First-principles data

amorphous multicomponent oxide with In, Ga and Zn cations in a mole ratio of 1:1:2, Zn atom (bonded to 5 O; 3.92 Å from the defect) at an O vacancy holding one H (charge +1; as H on metal; the missing O was bonded to 2 In and 2 Zn; nearest metals In at 1.9 Å, Zn at 2.5 Å, In at 2.6 Å, Zn at 3.0 Å and Zn at 3.4 Å); HSE06 on r2SCAN geometries (remark: such values missed their lab check; a learned potential made the glass); quadrupole coupling C_Q of ⁶⁷Zn -16.2 MHz